First-principles data

Li2BSb (Fm-3m) was studied in DFT (PBE), where its cell volume per atom equals 15.2 Å³ per atom. Within DFT (PBE), monoclinic Hf2CN (#12) is found to have an enthalpy of formation of -1.39 eV per atom.